DFT results

When In3GaTeSe3 in R3m is calculated with PBEsol+D3(BJ) (remark: doubtful: it includes the strain energy of another functional's geometry), the heat of formation is -0.4 eV per atom.

We ran vdW-DF2 on Cu2ZnPbTe4 in Aem2 (remark: doubtful: it includes the strain energy of another functional's geometry) and found that its heat of formation is -0.2 eV per atom.

We ran TM on ScSnN2 in P4/mmm and found that its heat of formation is -0.7 eV per atom.

When ScPdGa in P-6m2 is calculated with PBEsol, the heat of formation is -0.8 eV per atom.

We ran PET-OMat-S (machine-learned potential) on Ti4CdSiC2 in P-6m2 and found that its heat of formation is -0.7 eV per atom.

We ran LDA on Ti3Ni in Pm-3n (remark: doubtful: it includes the strain energy of another functional's geometry) and found that its heat of formation is -0.2 eV per atom.

When IrTi7 in P2/m is calculated with AM05 (remark: doubtful: it includes the strain energy of another functional's geometry), the heat of formation is -0.2 eV per atom.

When TiTa2VC4 in R3m is calculated with r2SCAN, the heat of formation is -0.8 eV per atom.

We ran LDA on PdV2Se6 in C2/m (remark: doubtful: it includes the strain energy of another functional's geometry) and found that its heat of formation is -0.6 eV per atom.

We ran TPSS on Ag2HfSeO6 in R3 and found that its heat of formation is -1.2 eV per atom.

We ran PBEsol on FeSbO4 in I4_1md (spins ferromagnetic) and found that its heat of formation is -1.4 eV per atom.

When MoRu3NiSi7 in Pmm2 is calculated with r2SCAN, the heat of formation is -0.3 eV per atom.